Calculated properties

4H-silicon carbide, Fe substitutional on Si, 4H structure, uncharged defect at the h site of the Si sublattice, mean over all directions; r2SCAN + T-matrix and Boltzmann transport (remark: this method missed its lab check); lattice thermal conductivity at 300 K (1e17 defects/cm³) 428 W/(m K); lattice thermal conductivity at 300 K (1e18 defects/cm³) 422 W/(m K); lattice thermal conductivity at 300 K (1e19 defects/cm³) 379 W/(m K); lattice thermal conductivity at 300 K (1e20 defects/cm³) 249 W/(m K); lattice thermal conductivity at 300 K (1e21 defects/cm³) 120 W/(m K)
amorphous mixed oxide of indium, gallium and zinc in the atomic proportions 2:1:3, O atom (bonded to 1 In, 1 Ga and 2 Zn; 2.83 Å from the defect) at an O vacancy (charge 0; the missing O was bonded to 1 In, 2 Ga and 1 Zn; nearest metals Ga at 1.5 Å, In at 1.9 Å, Zn at 2.0 Å, Ga at 2.4 Å and In at 3.2 Å); LAK on r2SCAN geometries (remark: such values missed their lab check; a learned potential made the glass); quadrupole coupling C_Q of ¹⁷O 1.86 MHz
hexagonal B$_2$Co$_3$Zr (P6/mmm), structure optimized with r2SCAN; HSE06 + Boltzmann transport with a constant mean free path (remark: the same calculation in r2SCAN missed its lab check; the lattice has imaginary phonons at 295 K in one or more functionals; the mean Hall coefficient's sign depends on the scattering that is assumed; so anisotropic that a polycrystal's value can lie far from the mean); ordinary weak-field Hall coefficient at 295 K (negative if electron-like) (field along a) 0.304 ×10⁻¹⁰ m³/C; ordinary weak-field Hall coefficient at 295 K (negative if electron-like) (field along c) 1.45 ×10⁻¹⁰ m³/C; ordinary weak-field Hall coefficient at 295 K (negative if electron-like) (averaged over directions) 0.686 ×10⁻¹⁰ m³/C
amorphous mixed oxide of indium, gallium and zinc in the atomic proportions 2:1:1, Zn atom (bonded to 4 O; 3.60 Å from the defect) at interstitial H (charge -1; as a hydroxyl; nearest metals Ga at 2.4 Å, In at 2.7 Å, In at 2.9 Å, Zn at 2.9 Å and In at 3.1 Å); r²SCAN (remark: such values missed their lab check; a learned potential made the glass; the structure isn't a minimum in HSE06; it may ionize in a larger cell; metals trap two of the electrons, and in HSE06 such forms are almost never as stable as charge +1; includes a lasting rearrangement of the glass); quadrupole coupling C_Q of ⁶⁷Zn 19.4 MHz; field-gradient asymmetry η 0.88
reaction Ru(MeCp)2* → Ru(cyclo[C(CH2)CHCHCHCH])(MeCp)* + H* on Ru(0001); RPBE//rev-vdW-DF2; energy of the transition state relative to the gas-phase reactant 1.19 eV
MoO(OH)Cl$_2$ on Si-terminated Mo$_3$Si(110); r2SCAN+rVV10//rev-vdW-DF2 (remark: the same calculation in rev-vdW-DF2 missed its lab check); formation energy (against Mo(s), HCl(g), H2O(g) and H2(g)) -3.72 eV
c-indium oxide, interstitial F atom paired with a Sn substitutional on In, charge state 0, at the In site with 6 O neighbors at 2.18 Å; r²SCAN; Bader charge of O (one atom 3.2 Å from the defect's centre) -1.30 e; Bader charge of In (one atom 3.4 Å from the defect's centre) 1.96 e; Bader charge of O (one atom 3.4 Å from the defect's centre) -1.29 e; Bader charge of O (one atom 3.7 Å from the defect's centre) -1.27 e; Bader charge of O (one atom 4.0 Å from the defect's centre) -1.27 e; Bader charge of O (one atom 4.1 Å from the defect's centre) -1.29 e
amorphous Ga-Zn-O with Ga:Zn = 5:1, O atom (bonded to 2 Ga and 1 Zn; 3.46 Å from the defect) at interstitial H (charge -1; as a hydroxyl; nearest metals Ga at 2.4 Å, Ga at 2.4 Å, Zn at 2.9 Å, Ga at 2.9 Å and Ga at 3.3 Å); r²SCAN (remark: not checked against measurements; a learned potential made the glass; metals trap two of the electrons, and in HSE06 such forms are almost never as stable as charge +1; without the cell's charged background, about 0.2 eV higher per unit of positive charge; with the core hole its sign may differ); initial-state O 1s binding-energy shift (relative to its element's mean in the defect-free film) -0.58 eV; initial-state O 1s binding-energy shift (relative to the same atom without the defect) -0.12 eV
Al3Sc (Pm-3m), randomly placed Al atoms on Sc sites, 12.0 per 100 lattice sites, or 48% of the Sc sites; r2SCAN on PBEsol geometries; rough share of the projected density of states at the Fermi level (on Sc) 49 %; rough share of the projected density of states at the Fermi level (on Al) 51 %
amorphous In-Ga-Zn oxide (In:Ga:Zn = 5:1:3), Zn atom (bonded to 4 O; 3.14 Å from the defect) at interstitial H (charge -1; as a hydroxyl; nearest metals Ga at 2.4 Å, Ga at 2.5 Å, In at 2.6 Å, Zn at 3.0 Å and In at 3.1 Å); r²SCAN (remark: not checked against measurements; a learned potential made the glass; it may ionize in a larger cell; metals trap two of the electrons, and in HSE06 such forms are almost never as stable as charge +1; includes a lasting rearrangement of the glass; without the cell's charged background, about 0.2 eV higher per unit of positive charge; with the core hole its sign may differ); initial-state Zn 1s binding-energy shift (relative to its element's mean in the defect-free film) -0.02 eV; initial-state Zn 1s binding-energy shift (relative to the same atom without the defect) -0.01 eV
2H-molybdenum disulfide, K substitutional on Mo; r2SCAN+rVV10 with HSE06 band edges (remark: not converged with the cell's size; a lower state may be missing; such peaks were too low in GaN); emission peak if radiative (electron capture at charge -1) 0.61 eV
amorphous In-Zn oxide (In:Zn = 1:1), O atom (bonded to 2 In and 1 Zn; 3.23 Å from the defect) at interstitial H (charge -1; as a hydroxyl; nearest metals In at 2.6 Å, In at 2.7 Å, In at 2.7 Å, Zn at 2.9 Å and Zn at 3.1 Å); LAK on r2SCAN geometries (remark: such values missed their lab check; a learned potential made the glass; metals trap two of the electrons, and in HSE06 such forms are almost never as stable as charge +1; includes a lasting rearrangement of the glass); quadrupole coupling C_Q of ¹⁷O 4.63 MHz
F⁻-induced Si–Si bond scission in the silicon model cluster Si(SiH$_3$)$_2$(OH)–SiH$_3$ in water, associative pathway, 6 additional explicit waters, etchant concentration 1 mol/L; ωB97M-V/SMD//B3LYP-D4 (remark: this method missed its lab check; no saddle was found, so a constrained structure stands in for it); Gibbs energy of the second transition state relative to the separated reactants (Si-Si breaks, 25 °C) 59.7 kJ/mol
IrH adsorbed on the Al/Ir-terminated IrAl(110) surface; r2SCAN+rVV10//rev-vdW-DF2 (remark: the same calculation in rev-vdW-DF2 missed its lab check); formation energy (against Ir(s) and H2(g)) 1.20 eV
alpha-quartz SiO2 (P3221), B on Si's site next to F on O's site, charge -1, spin 1/2, about C1 symmetry, nucleus: O with 2 Si at 1.59 to 1.65 Å, 1.65 Å from the atom with the most spin; PBEsol on HSE06 geometries (remark: this charge is never the stable one); isotropic ¹⁷O hyperfine coupling a -126 MHz; axial ¹⁷O hyperfine coupling b (A∥ = a + 2b) -11.6 MHz; quadrupole coupling eQVzz/h of ¹⁷O -4.91 MHz; net spin on the atom (in its Voronoi cell) 0.091 electrons
amorphous InGaZnO$_4$ with a low mass density of 5.53 g cm⁻³, Zn atom (bonded to 4 O; to 3 O without the defect; 2.27 Å from the defect) at interstitial H (charge -1; as a hydroxyl; nearest metals Zn at 2.3 Å, Zn at 2.4 Å, Ga at 3.0 Å, In at 3.0 Å and Zn at 3.0 Å); LAK on r2SCAN geometries (remark: such values missed their lab check; a learned potential made the glass; metals trap two of the electrons, and in HSE06 such forms are almost never as stable as charge +1; includes a lasting rearrangement of the glass); quadrupole coupling C_Q of ⁶⁷Zn -13.1 MHz
diamond cubic silicon, In on a lattice site, spin magnetic moments of 1 and 0 μB in charge states 0 and -1, respectively; HISS (remark: from an extrapolated curve; such barriers missed their lab check, and real ones can be far lower); Marcus capture barrier (electron capture at charge 0) 1.80 eV; classical capture barrier from the configuration-coordinate curves (hole capture at charge -1) 0.01 eV; Marcus capture barrier (hole capture at charge -1) 0.00 eV
beta-Si3N4 (P63/m), interstitial C, charge +3, Cs symmetry, atom: the defect's C, with 3 N and 2 Si as neighbours; r²SCAN; single-atom (Einstein) wavenumber (stiffest axis, with all other atoms held) 1057 cm-1; single-atom (Einstein) wavenumber (middle axis, with all other atoms held) 1024 cm-1; single-atom (Einstein) wavenumber (softest axis, with all other atoms held) 621 cm-1
gas-phase oxidative addition of NH$_3$ to W(CO)$_5$ to form WH(NH$_2$)(CO)$_5$; ωB97M-V//ωB97X-D3(BJ) (remark: this method missed its lab check on activation energies); activation enthalpy at 298 K (from separated reactants, singlet path) 75.4 kJ/mol
insertion SiCl(CH$_3$)$_3$(g) + SiH$_2$(g) → CH$_3$SiH$_2$SiCl(CH$_3$)CH$_3$(g); transition-state theory with Eckart tunneling on PBE0-D3(BJ)//ωB97X-D3(BJ) (remark: the same calculation in ωB97M-V missed its lab check on rates; may be far slower at low pressure); log10 of the rate constant in cm³ molecule⁻¹ s⁻¹ (100 °C, high-pressure limit) -15.7; log10 of the rate constant in cm³ molecule⁻¹ s⁻¹ (200 °C, high-pressure limit) -15.4; log10 of the rate constant in cm³ molecule⁻¹ s⁻¹ (300 °C, high-pressure limit) -15.1; log10 of the rate constant in cm³ molecule⁻¹ s⁻¹ (400 °C, high-pressure limit) -14.9
the aqueous cleavage of the Si-Ge bond of SiH2(GeH3)-GeH3 (a cluster model of SiGe) by water (helped by ethylenediamine), 3 further explicit waters, etchant at 1 mol/L, associative path; r2SCAN-D4/SMD//B3LYP-D4 (remark: this method missed its lab check; no saddle was found, so a constrained structure stands in for it); Gibbs energy of the second transition state relative to the separated reactants (Si-Ge breaks, 25 °C) 63.5 kJ/mol
the gas-phase reaction GaMe2(OiPr) + NH3 → GaMe(NH2)(OiPr) + CH4; transition-state theory on CCSD(T)//PBE0-D3(BJ) (remark: not checked against measurements; the barrier from the reactants' complex may be much higher); log10 of the rate per molecule in s⁻¹ under 100 Pa of the co-reactant (200 °C) -8.3; log10 of the rate per molecule in s⁻¹ under 100 Pa of the co-reactant (300 °C) -6.5; log10 of the rate per molecule in s⁻¹ under 100 Pa of the co-reactant (400 °C) -5.2
gas-phase electron–SnCl$_2$I collision process yielding the SnClI⁺ fragment ion, a neutral Cl atom and 2 free electrons; PBE0-D3(BJ)//ωB97X-D3(BJ) (remark: not checked against measurements); thermochemical threshold energy at 0 K 11.18 eV
adsorbate-free W (110) facet, surface W atom (bonded to 10 W, and to C and Al of the adsorbate; 0.1 Å above the adsorbate-free surface's top heavy atom) beside reacted AlMe2Cl (split into C2H6Al (on W) and Cl (on W)), surface coverage 0.88 nm⁻²; r2SCAN+rVV10 (remark: other products may be lower); shortest bond length W-W 2.69 Å; longest bond length W-W 3.25 Å; bond length W-C (to the adsorbate) 2.51 Å; bond length W-Al (to the adsorbate) 2.66 Å
alpha-tellurium dioxide (P4$_1$2$_1$2), interstitial W atom; r²SCAN (remark: this charge state isn't settled); distance from the W atom to its nearest neighbour, O (charge +5) 1.78 Å; distance from the W atom to its nearest neighbour, O (charge +4) 1.77 Å; distance from the W atom to its nearest neighbour, O (charge +3) 1.80 Å; distance from the W atom to its nearest neighbour, O (charge 0) 1.82 Å
polar orthorhombic (Pca21) HfO2 with Yb on 18.8% of the cation sites and compensating vacancies on 4.69% of the O sites, stress-free, one quasi-random Hf26Yb6O61 cell, single domain, axis 1 the long one and 3 along the polarization as counted from fluorite; r²SCAN (remark: not checked against measurements; the polar phase is strongly distorted; a more distorted form of the stress-free polar phase is lower); elastic constant C11 332 GPa; elastic constant C22 409 GPa; elastic constant C33 400 GPa; elastic constant C23 134 GPa; elastic constant C13 103 GPa; elastic constant C12 132 GPa
Mo(110), with half a layer of O in threefold hollows (2×1), O atom (bonded to C, and to 2 Mo of the surface) of intact adsorbed acetylacetone (enol), coverage 0.89 per nm²; r2SCAN ΔSCF on r2SCAN+rVV10 geometries (remark: its lab check passed, but had no case like this; at best metastable, as a reacted form is lower); core-level O 1s binding energy (from the Fermi level, calibrated to one measured line) 532.08 eV
wurtzite-structure GaN with 18.8% cation-site occupancy by silicon and 6.25% charge-compensating metal-site vacancies, relaxed lattice parameters and positions (zero stress), one Ga$_{36}$Si$_9$N$_{48}$ SQS, no configurational averaging; GGA-PBEsol (remark: the same calculation in HSE06 missed its lab check); calculated band gap (counting any defect levels) 1.63 eV
gas-phase dissociation SiMe(NMe2)2⁻ → SiMe(NMe2) + NMe2⁻; ωB97M-V//ωB97X-D3(BJ) (remark: not checked against measurements); dissociation energy at 0 K 2.66 eV
orthorhombic PtSi (platinum silicide) (Pnma), Ti substitutional on Si; RPBE + defect scattering theory (remark: not checked against measurements; the crystal distorts easily, so it may depend on the cell); residual resistivity in the dilute limit (averaged over directions) 30.1 μΩ cm per at.%
the gas-phase dissociation WO2Br → WOBr + O; B2GP-PLYP-D3(BJ)//ωB97X-D3(BJ) (remark: not checked against measurements); bond dissociation energy at 0 K 7.31 eV
gaseous MoF2(OH), name: difluoro(hydroxo)molybdenum; binary-encounter-Bethe (BEB) theory on Hartree-Fock orbitals with an ωB97M-V threshold (remark: not checked against measurements; Hartree-Fock's electronic state may differ from DFT's); peak total electron-impact ionization cross section 7.67 Å²; electron energy at the peak of the ionization cross section 104 eV